When Li6BAs3 (#167) is calculated with r2SCAN+D4, the conduction-band effective mass is 0.43 m_0.